Calculated properties

Compound	System	Method	Remark	Result
non-crystalline Si–N–O (40 at.% Si, 40 at.% N and 20 at.% O)	Mo<sub>Si</sub>, arithmetic mean over sites	HSE06 hybrid DFT	this method failed its lab check in oxides; a learned potential made the glass	(+2/+1) defect level above the top of the valence band 0.36 eV; (+2/+1) defect level below the bottom of the conduction band 4.33 eV; (+1/0) defect level above the top of the valence band 1.57 eV; (+1/0) defect level below the bottom of the conduction band 3.11 eV; (0/-1) defect level above the top of the valence band 3.23 eV; (0/-1) defect level below the bottom of the conduction band 1.45 eV
amorphous Al2O3	interstitial B, mean over sites	r2SCAN meta-GGA	the same calculation in HSE06 failed its lab check; a learned potential made the glass	(+3/+2) defect level above the top of the valence band 3.31 eV; (+2/+1) defect level above the top of the valence band 1.85 eV; (+3/+1) defect level above the top of the valence band 2.58 eV
non-crystalline In–Ga–Zn–O (14.3 at.% In, 14.3 at.% Ga, 14.3 at.% Zn and 57.1 at.% O)	C<sub>i</sub>, arithmetic mean over sites	r2SCAN meta-GGA	the same calculation in HSE06 failed its lab check; a learned potential made the glass	(+2/0) defect level above the top of the valence band 1.92 eV
non-crystalline La–Al–O (20 at.% La, 20 at.% Al and 60 at.% O)	Nb<sub>Al</sub>, arithmetic mean over sites	HSE06 hybrid DFT	this method failed its lab check; a learned potential made the glass	(+2/+1) defect level above the top of the valence band 3.49 eV; (+2/+1) defect level below the bottom of the conduction band 1.78 eV; (+1/0) defect level above the top of the valence band 4.13 eV; (+1/0) defect level below the bottom of the conduction band 1.14 eV; (0/-1) defect level above the top of the valence band 4.65 eV; (0/-1) defect level below the bottom of the conduction band 0.62 eV